First-principles data

[PBEsol+D3] trigonal MgB2Br8 [P-3m1], at a pressure of 2 GPa: calculated band gap = 1.33 eV